Computed values

r2SCAN+rVV10 gives the band of the Si-O stretch of O bonded to Si and Y (the higher in wavenumber of 2 such; one mode per cell) at the reacting site before the step Y-O-H* + HfCl4 → Y-O-HfCl3* + HCl (earlier: YCp3 binds at O-H and loses Cp as CpH, then H2O replaces the grafted group's Cp with OH, releasing CpH (twice)) on hydroxylated α-cristobalite SiO2(101) (single silanols, 4.9 OH/nm²) (supercell cross-section 1.6 nm²) (remark: one OH had gained or lost an atom beforehand, which the equation doesn't show; noisy force constants) a Cartesian harmonic force constant k coupling the two atoms along their bond of 32.3 eV/Å² and a fraction of the band's vibrational character from the assigned motion of 77 %.